Calculated properties

Ru2Al3 (I4/mmm), Si on Al's site, the 2a Al site by DFT (PBEsol) (remark: not checked against measurements) → E_f − E_f,min for Si sites, Ru-rich limit bounded by zero native defect formation energy 0.31 eV, E_f − E_f,min for Si sites, Al-rich limit bounded by zero native defect formation energy 0.31 eV, E_f − E_f,min for Si sites at mid-range chemical potentials 0.31 eV